Calculated properties

At the SevenNet-l3i5 (machine-learned potential) level, trigonal scandium indium aluminum nitride Sc2In3AlN6 (P3m1) shows a C44 of 82.42 GPa, a Poisson's ratio (Hill) of 0.295, a polycrystalline longitudinal sound velocity of 6.973 km/s, a shear sound speed (polycrystalline) of 3.757 km/s and a Debye temperature Θ_D from the average sound velocity of 548.3 K. According to DFT (PBEsol), monoclinic ordered PbS0.4Se0.2Te0.4 (C2/m) has a formation energy per atom of -0.45 eV per atom. At the SCAN level, rock-salt GaAs (Fm-3m) shows an electronic DOS in a window of about ±0.2 eV centered on the Fermi energy of 0.520 states/eV per atom and a ⟨v_F⟩ of 9.719 10⁵ m/s. At the hybrid DFT (HSE06) level, orthorhombic vanadium molybdenum oxide V2MoO8 (Cmm2) shows a calculated VBM–CBM gap of 2.04 eV.